Simulation summary

With DFT-PBEsol, we obtain for KSi2BO6 (space group P1) a mass per unit volume of 2.69 g/cc.
With DFT-r2SCAN, we obtain for Na2MnTe2 (space group Ibam) a volume of 29.4 Å3/atom.
With DFT-r2SCAN, we obtain for Hf2Be3Ga (space group R-3m) (no spin) a mass per unit volume of 9.16 g/cc, a cohesive energy Ec of 4.73 eV atom⁻¹ and a D(EF) of 0.83 per eV per atom.
Calculations on Cs2FeO(PO4) (space group Cc) (transition: Néel) with r²SCAN linear response yield a θCW (linear response) of -1039 K, a spin-wave bandwidth (linear response) of 119 meV and a spin-wave velocity vsw from linear-response theory of 56.4 km s⁻¹.
With r²SCAN+U, we obtain for BeMn2O4 (space group P2_1/c) an E_form of -2.29 eV atom⁻¹.
Calculations on Lu2Y6Ge3I8 (space group P2/m) with r²SCAN+rVV10 yield a calculated band gap of 0.00 eV.
Calculations on RaO2 (space group I4/mmm) with DFT-r2SCAN yield an energy required to liberate one O2 molecule of 1.69 eV per molecule and a relative mass loss Δm/m0 for the first O2 release step of 6.2 %.
With PBE+U, we obtain for PbMnF4 (space group Fdd2) a net spin moment of 0.00 μ_B/atom.